Simulation summary

TiBaN₂ in #129; r²SCAN; volume: 16.0 Å³ per atom